Calculated properties

crystal & case & functional & remark & work function φ [eV] \\
\hline
Ca$_2$FeO$_3$Cl & freestanding sheet, +1% biaxial strain in its plane & PBE & - & 4.79 \\
GaSbTe$_3$ & freestanding sheet & LDA & - & 5.14 \\
AlTaSe$_2$Te$_2$ & freestanding sheet, +3% uniaxial strain along a shortest lattice vector & PBE & doubtful & 4.98 \\
TaNbMo$_2$Se$_8$ & freestanding sheet & r2SCAN & - & 5.63 \\
SnZrTe4 & sheet, +3% biaxial strain in its plane & PBE & - & 5.42 \\
YCI & freestanding sheet, +1.2% biaxial strain in its plane & PBE & - & 4.43 \\
PtSeTe & freestanding sheet, -0.5% biaxial strain in its plane & PBE+D3(BJ) & doubtful & 4.95 \\
MnFeP$_2$O$_6$ & freestanding sheet & HSE06 & doubtful: this k-mesh is coarse for a metal & 5.90 \\
ReSSe & sheet & PW91 & doubtful & 4.35 \\
H$_2$FeO$_2$ & freestanding sheet & PBEsol & - & 1.55 \\
Cu$_3$GeSe$_4$ & freestanding sheet & PBE & doubtful & 4.89 \\
Ru3Se4 & sheet, on the lattice of Mo3Se4 & PW91 & - & 4.03 \\